Computed values

DFT (r2SCAN) gives monoclinic Nb2TiVS5O3 in Cm (remark: doubtful: the cell and its end members may not have kept one structure) an energy relative to the composition-weighted average of Nb2TiVO8 and Nb2TiVS8 in their Cmmm forms of 58.67 meV atom⁻¹. hybrid DFT (HSE06) predicts that Nb2TiVS6O2 in C2/m (remark: doubtful: it includes the strain energy of another functional's geometry) has an energy relative to the composition-weighted average of Nb2TiVO8 and Nb2TiVS8 in their Cmmm forms of 4.663 meV atom⁻¹. MS0 gives orthorhombic Nb2TiVS2O6 in Amm2 (remark: doubtful: it includes the strain energy of another functional's geometry) an energy relative to the composition-weighted average of Nb2TiVO8 and Nb2TiVS8 in their Cmmm forms of 117.7 meV atom⁻¹.